Simulation summary

At the CCSD(T)//ωB97X-D3(BJ) level, the gas-phase ion-pair formation e⁻ + CH2(SiMe3)2 → CH2SiMe3⁻ + SiMe3⁺ + e⁻ (parent molecule: bis(trimethylsilyl)methane) (remark: not checked against measurements) shows a thermochemical threshold Eth(0 K) of 9.30 eV.

At the ωB97M-V//ωB97X-D3(BJ) level, the gas-phase dissociative electron attachment e⁻ + TeH(iPr) → TeH + iPr⁻ (remark: not checked against measurements) shows a thermochemical threshold Eth(0 K) of 2.30 eV.

According to B2GP-PLYP-D3(BJ)//ωB97X-D3(BJ), the gas-phase ion-pair formation e⁻ + V(NH2)3 → V(NH2)2⁺ + NH2⁻ + e⁻ (remark: not checked against measurements) has a thermochemical threshold Eth(0 K) of 9.65 eV.

At the ωB97M-V//ωB97X-D3(BJ) level, the gas-phase ion-pair formation e⁻ + SnH3(SMe) → SnH3⁺ + SMe⁻ + e⁻ (remark: not checked against measurements) shows a thermochemical threshold Eth(0 K) of 8.65 eV.

According to PBE0-D3(BJ)//ωB97X-D3(BJ), the gas-phase dissociative electron attachment e⁻ + CoMe(CO)4 → Co(CO)4⁻ + CH3 (remark: not checked against measurements; the double hybrid and the other functionals disagree) has a thermochemical threshold Eth(0 K) of -0.98 eV.

According to ωB97M-V//ωB97X-D3(BJ), the formation of the MoF3Cl2⁺/F⁻ ion pair in electron collisions with free MoF4Cl2 molecules (remark: not checked against measurements) has a thermochemical threshold Eth(0 K) of 9.42 eV.

According to ωB97M-V//ωB97X-D3(BJ), the gas-phase ion-pair formation e⁻ + HN3 → N2H⁻ (as loosely held pieces) + N⁺ + e⁻ (parent molecule: hydrazoic acid) (remark: not checked against measurements) has a thermochemical threshold Eth(0 K) of 17.79 eV.

At the ωB97M-V//ωB97X-D3(BJ) level, AlCl(NiPr2)⁻ formation by electron attachment to gas-phase AlCl2(NiPr2) with loss of a neutral chlorine atom (remark: not checked against measurements) shows a thermochemical threshold Eth(0 K) of 3.37 eV.

According to B2GP-PLYP-D3(BJ)//ωB97X-D3(BJ), F⁺ fragment ion production via e⁻ + AsFCl2 → AsCl2 + F⁺ + 2e⁻ in the gas phase (remark: not checked against measurements) has a thermochemical threshold Eth(0 K) of 21.84 eV.

According to ωB97M-V//ωB97X-D3(BJ), the gas-phase dissociative ionization e⁻ + ZrF4(py) → ZrF4 + pyridine⁺ + 2 e⁻ (py: pyridine) (remark: not checked against measurements) has a thermochemical threshold Eth(0 K) of 10.18 eV.

According to PBE0-D3(BJ)//ωB97X-D3(BJ), H⁺ fragment ion production via e⁻ + SiH3SiH → Si(SiH3) + H⁺ + 2e⁻ in the gas phase (remark: not checked against measurements) has a thermochemical threshold Eth(0 K) of 16.68 eV.

According to B2GP-PLYP-D3(BJ)//ωB97X-D3(BJ), the gas-phase dissociative electron attachment e⁻ + Te(SMe)2 → Te(SMe)⁻ + SMe (remark: not checked against measurements) has a thermochemical threshold Eth(0 K) of 0.23 eV.

At the B2GP-PLYP-D3(BJ)//ωB97X-D3(BJ) level, the gas-phase ion-pair formation e⁻ + Rh(allyl)(CO) → Rh(allyl)⁻ + CO⁺ + e⁻ (remark: not checked against measurements) shows a thermochemical threshold Eth(0 K) of 15.92 eV.

According to ωB97M-V//ωB97X-D3(BJ), the gas-phase dissociative electron attachment e⁻ + Si2HCl5 → SiHCl2SiCl2 + Cl⁻ (parent molecule: pentachlorodisilane) (remark: not checked against measurements) has a thermochemical threshold Eth(0 K) of 1.05 eV.

According to ωB97M-V//ωB97X-D3(BJ), the gas-phase dissociative electron attachment e⁻ + ZnMe2(PH3) → ZnMe(PH3)⁻ (as loosely held pieces) + CH3 (remark: not checked against measurements) has a thermochemical threshold Eth(0 K) of 2.29 eV.

At the PBE0-D3(BJ)//ωB97X-D3(BJ) level, the gas-phase ion-pair formation e⁻ + ScEtCl2 → ScCl2⁻ + C2H5⁺ + e⁻ (remark: not checked against measurements) shows a thermochemical threshold Eth(0 K) of 9.56 eV.